DFT results

We ran DFT (PBEsol) on the (100) surface plane of Ti5Cr in Cmmm, #65 (6.7 Å film) and found that its density of states within about 0.2 eV of the Fermi level is 1.749 states/eV per atom.
When a (110) film of ZrAuZn2 (about 9 Å thick, with Cd for the outermost Zn) is calculated with v2-sregTM, the density of states within about 0.2 eV of the Fermi level is 0.507 states/eV per atom.